trigonal In$_{2}$AlSb$_{3}$ (P3m1, trigonal)
functional: r2SCAN+rVV10
mean atomic volume: 33 Å3/atom

orthorhombic CsPbCl$_{3}$ (Amm2, orthorhombic)
functional: r²SCAN
computed smallest valence-to-conduction band gap at the same k-point: 2.578 eV